{"formula": "Heusler AlMnAu₂", "case": "(100) face, top layer 2 Au, then MnAl", "xc": "r2SCAN", "E_vac − E_F [eV]": 4.77}
{"formula": "Ga₅Ca₃", "sg": "Cmcm", "case": "(100) face, top layer Ga5Ca3, then Ga5Ca3", "xc": "r2SCAN", "E_vac − E_F [eV]": 3.52}
{"formula": "GaCo₇", "sg": "Fm3̄m", "case": "(100) face, top layer 4 Co, then Co₃Ga", "xc": "r2SCAN", "E_vac − E_F [eV]": 4.38}
{"formula": "MoNiP8", "sg": "P-31c", "case": "(10-11) surface, ending in half a plane of P over P", "xc": "r2SCAN", "E_vac − E_F [eV]": 4.75}
{"formula": "Ti3AlC", "sg": "Pm-3m", "case": "(111) surface, ending in Ti3Al over C", "xc": "r2SCAN", "E_vac − E_F [eV]": 4.40}
{"formula": "La₄GeBiTe₂", "sg": "P2/m", "case": "(101̄) face, top layer La, then BiTe", "xc": "r2SCAN+rVV10", "E_vac − E_F [eV]": 3.24}
{"formula": "Sr3Al2Ge4", "sg": "C2/m", "case": "(001) surface, ending in Ge over Al", "xc": "r2SCAN", "E_vac − E_F [eV]": 3.71}
{"formula": "V2NiRh3", "sg": "Cmmm", "case": "(010) surface, ending in NiRh over VRh", "xc": "r2SCAN", "E_vac − E_F [eV]": 4.55}
{"formula": "Ag₂Ca₃Sr₂", "sg": "C2/m", "case": "(201̄) face, top layer Ca, then Ag, Ca and Ag", "xc": "r2SCAN", "E_vac − E_F [eV]": 2.81}
{"formula": "YbAgSi", "sg": "P-62m", "case": "(11-21) surface, ending in AgSi over Yb", "xc": "r2SCAN", "E_vac − E_F [eV]": 3.97}
{"formula": "PrPdPb", "sg": "P-62m", "case": "(11-21) surface, ending in PdPb over Pr", "xc": "r2SCAN", "E_vac − E_F [eV]": 3.91}
{"formula": "IrEuSi₃", "sg": "I4mm", "case": "(001) face, top layer Eu, then Si", "xc": "r2SCAN", "E_vac − E_F [eV]": 2.45}
{"formula": "Ni₇Ge₄", "sg": "Imm2", "case": "(141) face, top layer NiGe, then NiGe₂", "xc": "r2SCAN", "E_vac − E_F [eV]": 4.75}
{"formula": "Al₃Au₂PtZrHf₂", "sg": "Amm2", "case": "(010) face, top layer Au, then Hf", "xc": "r2SCAN", "E_vac − E_F [eV]": 4.45}
{"formula": "Zn₉Ag₂Y₃", "sg": "Immm", "case": "(001) face, top layer 2 Zn, then 2 Zn and Y", "xc": "r2SCAN", "E_vac − E_F [eV]": 4.57}
{"formula": "NiFeP₂O₈", "sg": "R3", "case": "(011̄2) face, top layer 2 O, then O", "xc": "r2SCAN", "E_vac − E_F [eV]": 7.95}
{"formula": "FePSe", "sg": "P2₁/c", "case": "(001) face, top layer P, then Se", "xc": "r2SCAN", "E_vac − E_F [eV]": 5.01}
{"formula": "ZnPt₃Sc₄", "sg": "R3̄m", "case": "(101̄1) face, top layer Zn, then Sc", "xc": "r2SCAN", "E_vac − E_F [eV]": 3.67}
{"formula": "NiCaSi₂", "sg": "Cmcm", "case": "(010) face, top layer Ca, then Si", "xc": "r2SCAN", "E_vac − E_F [eV]": 1.98}
{"formula": "RuSi₂", "sg": "Cmce", "case": "(110) face, top layer Si, then Si and Si", "xc": "r2SCAN", "E_vac − E_F [eV]": 4.95}
{"formula": "ScMn₃Ba₄O₁₂", "sg": "R3̄m", "case": "(011̄2) face, top layer BaO, then BaO", "xc": "r2SCAN", "E_vac − E_F [eV]": 3.64}
{"formula": "BaMn2Ge2", "sg": "I4/mmm", "case": "(001) surface, ending in half a plane of Ba over Ge", "xc": "r2SCAN", "E_vac − E_F [eV]": 1.60}
{"formula": "TaW3", "sg": "Fm-3m", "case": "(110) surface, ending in TaW3 over TaW3", "xc": "r2SCAN", "E_vac − E_F [eV]": 4.78}
{"formula": "Sr3Al2NbO9", "sg": "P-3m1", "case": "(01-11) surface, ending in Sr3O3 over Al2NbO6", "xc": "r2SCAN", "E_vac − E_F [eV]": 3.94}
{"formula": "ε-Al₈Fe₅", "case": "(100) face, top layer half a plane of Fe, then 2 Al", "xc": "r2SCAN", "E_vac − E_F [eV]": 4.41}
{"formula": "GaAuTi₆", "sg": "Pm3̄", "case": "(100) face, top layer Ti, then Ti₂Au", "xc": "r2SCAN", "E_vac − E_F [eV]": 3.38}
{"formula": "Pd₂NdO₄", "sg": "I4₁/a", "case": "(001) face, top layer half a plane of Pd, then 2 O", "xc": "r2SCAN", "E_vac − E_F [eV]": 4.77}
{"formula": "Al₂Eu", "sg": "Fd3̄m", "case": "(100) face, top layer 2 Al, then Eu", "xc": "r2SCAN", "E_vac − E_F [eV]": 3.84}
{"formula": "MnSc₆Sb₂", "sg": "P6̄2m", "case": "(112̄0) face, top layer 2 Sc, then MnSb₂", "xc": "r2SCAN", "E_vac − E_F [eV]": 3.31}
{"formula": "IrMnCaGe₂", "sg": "I4̄m2", "case": "(101) face, top layer Ca, then Ir", "xc": "r2SCAN", "E_vac − E_F [eV]": 2.51}
{"formula": "Y2MgFeC", "sg": "P4/mmm", "case": "(100) surface, ending in YFeC over YMg", "xc": "r2SCAN", "E_vac − E_F [eV]": 2.97}
{"formula": "MgNb3O8", "sg": "Cm", "case": "(40-1) surface, ending in 0.5 O (out of 2 O) over O", "xc": "r2SCAN", "E_vac − E_F [eV]": 4.29}